DFT results

ordered AlP0.75As0.25 in Pmm2, No. 25 was studied in LDA, where its average volume per atom equals 20.7 A^3/atom.

Within PBEsol, Li2HgSiTe4 in I-42m, No. 121 (remark: without LO-TO splitting) is found to have a highest Γ-point phonon frequency of 375 1/cm.